r2SCAN meta-GGA run on KPbBiTeO6 (space group P2) finished: net magnetic moment μ = 0.0 μ_B/atom
r2SCAN meta-GGA run on Rb2LiGdH6 (space group Fm-3m) finished: highest magnetic moment on any atom = 6.84 μ_B, saturation magnetization = 0.00 T, magnetic energy difference ΔE = E_other − EFM (lowest-energy other order) = -1 meV per magnetic atom
DD-RSH-CAM with spin-orbit coupling run on CaTh4(AsO4)6 (space group P1) finished: theoretical band gap = 8.2 eV
G0W0 with spin-orbit coupling run on kyawthuite (bismuth antimonate) finished: theoretical band gap = 4.4 eV
r2SCAN meta-GGA run on Hf5O2 (space group C2/c) finished: net magnetic moment μ = 0.0 μ_B/atom
r2SCAN meta-GGA run on Cs2La2Ta3NbO14 (space group Cmm2), (001) surface plane (remark: may be polar) finished: specific surface energy = 1.5 J/m^2
a learned potential, on slabs that it relaxed and DFT didn't run on HfAsSe (space group P4/nmm) finished: ⟨γ⟩_Wulff (MLIP-relaxed slabs, not DFT-relaxed) = 0.74 J/m^2, percentage area of the dominant form in the equilibrium habit, from slabs optimised with a machine-learned interatomic potential and not DFT = 45 %, equilibrium crystal shape (ECS) flatness (slabs relaxed by ML potential, not DFT) = 1.01, elongation of the Wulff construction from slabs optimized with a machine learning interatomic potential but not with DFT = 1, Wulff shape sphericity (MLIP-relaxed slabs, no DFT relaxation) = 0.93
r2SCAN+rVV10 run on MgNi4Zn5Ge2 (space group Imma) finished: formation energy = -0.2 eV per atom
r2SCAN meta-GGA run on RbVMoO6 (space group Pnma) finished: average surface energy γ_avg of the Wulff particle = 0.25 J/m^2, Wulff area fraction of the main facet family = 69 %, equilibrium morphology flatness = 1.39, formation energy of a 5 nm nanoparticle = -2.299 eV per atom
r2SCAN with the RPA's correction run on TaPt5Si (space group P4/mmm), neutral Pt vacancy finished: platinum vacancy energy E_vac with the random-phase approximation (RPA) correction = 1.56 eV
r2SCAN meta-GGA run on CuTaS3 (space group Pnma), (101) surface plane finished: specific surface energy = 0.3 J/m^2
r2SCAN meta-GGA run on MgH2 (magnesium hydride) (space group P-3m1) finished: density ρ = 1.21 g/cm3, decomposition energy (negative if stable) = 71 meV per atom, energy of cohesion = 2.32 eV per atom; vs lab value: MgH2 (P42/mnm): cohesive energy 658.3 kJ/mol (298.15 K, atomisation enthalpy at 298 K); MgH2 (tetragonal, P42/mnm): density 1.45 g/cm³ (298 K)
r2SCAN+rVV10 run on InNbMoO7 (space group P-3) finished: B0 = 68 GPa
HSE06 hybrid DFT run on calcium scandium silicate garnet finished: theoretical band gap = 6.0 eV
r2SCAN meta-GGA run on SrAs (space group P-62m) finished: theoretical band gap = 0.3 eV
r2SCAN meta-GGA run on Ni4GeP (space group Pnma), (114) surface plane, nonmagnetic calculation finished: workfunction = 4.9 eV
r2SCAN meta-GGA run on Ti4Ge2C3 (space group P-3m1) finished: density ρ = 5.52 g/cm3, decomposition energy (negative if stable) = 93 meV per atom, energy of cohesion = 6.24 eV per atom, total DOS at the Fermi energy = 0.26 per eV per atom
RPBE run on Pr2IrAg (space group P21/m), (100) surface finished: energy of hydrogen adsorption with the revised Perdew–Burke–Ernzerhof (RPBE) functional = -0.57 eV
r2SCAN meta-GGA run on Mn5Co24 (space group I-43m) finished: highest magnetic moment on any atom = 3.70 μ_B, saturation magnetization = 2.20 T, magnitude of the spin polarization at the Fermi level = 69 %, magnetic energy difference ΔE = E_other − EFM (lowest-energy other order) = 23 meV per magnetic atom
r2SCAN meta-GGA run on V2In2C (space group P-3m1) finished: highest magnetic moment on any atom = 0.79 μ_B, saturation magnetization = 0.00 T, magnitude of the spin polarization at the Fermi level = 0.00 %, magnetic energy difference ΔE = E_other − EFM (lowest-energy other order) = -30 meV per magnetic atom
r2SCAN meta-GGA run on KZr2NiIr3PdAl2SbAs (space group R3m) finished: decomposition energy (negative if stable) = 93 meV per atom, total DOS at the Fermi energy = 0.33 per eV per atom
r2SCAN meta-GGA run on Ca4AlTaO8 (space group P2_1/c), (001) surface plane finished: specific surface energy = 1.0 J/m^2
r2SCAN meta-GGA run on La2W3O12 (lanthanum(III) tungstate) (space group C2/c) finished: V/N = 15 Å³/atom
r2SCAN meta-GGA run on PdCr2O6 (space group Cmmm) finished: density ρ = 5.79 g/cm3, energy of cohesion = 4.72 eV per atom, total DOS at the Fermi energy = 0.062 per eV per atom